amorphous In-Ga-Zn oxide (In:Ga:Zn = 3:1:2), mean spectrum of 32 random O atoms, defect-free, 1 eV broadening, energy scale calibrated to ZnO's measured peak; LAK with a full core hole on r2SCAN geometries (remark: not checked against measurements; a learned potential made the glass); peak cross-section of the O K-edge absorption (the only peak) 0.88 Mb
Nb(CO)₄(a) → Nb(CO)₃(a) + CO(a) at the Si-terminated NbSi₂(101̄2) surface; rev-vdW-DF2 (remark: this method puts whole depositions too far uphill; the surface itself rearranges); reaction energy (each species adsorbed separately) -0.34 eV
rutile SnO₂ (P4₂/mnm, No. 136), Zr dopant on a Sn site, charge 0, atom: O with 2 Sn at 2.05 to 2.07 Å and 1 Zr at 2.09 Å, 2.1 Å from the defect; PBEsol ΔSCF on r2SCAN geometries (remark: such values missed their lab check); core-level O 1s binding-energy shift (relative to the perfect crystal) -0.17 eV
thermal ALD of Rh on Rh(211) from [RhCl(CO)2]2, then Al(CH3)3, doses: 10 Pa for 2 s then 100 Pa for 10 s, with 5 s purges; a mean-field microkinetic model on rev-vdW-DF2 (worse than guessing on published processes) (remark: this model missed its lab check; every site acts as a step edge in the model; the model has no sink for the precursor's carbon, so any that stays limits growth; saturation is unsure, as dense layers rebuild the surface; no growth of Rh, with solid C favoured; that may be false, as this functional puts deposition too far uphill); net Rh growth per cycle (100 °C) 0.00 atoms/nm²; net Rh growth per cycle (200 °C) 0.00 atoms/nm²; net Rh growth per cycle (300 °C) 0.00 atoms/nm²; net Rh growth per cycle (400 °C) 0.00 atoms/nm²